{"formula": "Ti2S3Se", "sg": "Pm", "xc": "rev-vdW-DF2", "density of states within about 0.2 eV of the Fermi level [states/eV per atom]": 0.208}
{"formula": "ordered ScTe0.5S0.5", "sg": "P63/mmc, #194", "case": "(0001) plane strained biaxially by -2.4%", "xc": "HSE06", "density of states within about 0.2 eV of the Fermi level [states/eV per atom]": 0.206, "energy relative to the unstrained cell [meV/atom]": 11.70, "mean in-plane stress, positive in tension [GPa]": -3.814}